trigonal PbMn$_2$O$_6$ (No. 162); r2SCAN+rVV10; density: 7.19 g/cm3; cohesive energy: 4.77 eV atom⁻¹
orthorhombic ReAlSi (No. 44); DFT (r2SCAN); density: 9.94 g/cm3; energy above the convex hull of competing phases: 25 meV atom⁻¹; cohesive energy: 5.71 eV atom⁻¹
trigonal TiGe$_2$O$_6$ (No. 162); r2SCAN+rVV10; density: 5.61 g/cm3; cohesive energy: 5.68 eV atom⁻¹
trigonal Pb$_5$Sb$_2$Te$_5$ (No. 156); r2SCAN+rVV10; density: 7.87 g/cm3; energy above the convex hull of competing phases: 40 meV atom⁻¹; cohesive energy: 3.17 eV atom⁻¹